DFT results

CuY2Mg2 (space group C2/c, no. 15), neutral antisite Cu on the Y sublattice (Cu_{Y}), relative to the pure elements, supercell of 30 atoms by r²SCAN+SOC (remark: doubtful: it includes the strain energy of another functional's geometry) => formation enthalpy 1.12 eV